Si(100)-(2×1), with one H on each dimer atom, etch step (*Si)2(*SiH)SiH + H(g) → (*Si)(*SiH)SiH2 + *Si• (H• breaking the Si-Si back bond), 1.18 nm² cell
functional: r2SCAN+rVV10
new Si–H bond length in the product: 1.50 Å

Si0.5Ge0.5(100)-(2×1), with one H on each dimer atom, etch step (*Si)SiF3 + HF(g) + H2O(g) → *SiH + H2O(g) + SiF4(g) (HF breaking the last Si-Si back bond, with H2O as the proton's relay; once the site has reacted with 2 HF), initial bond lengths of one Si at the site: Si–F 1.58, 1.59 and 1.59 Å, Si–Si 2.33 Å, 1.22 nm² surface cell
functional: r2SCAN+rVV10
remark: one random arrangement of the alloy
new Si–H bond length in the product: 1.49 Å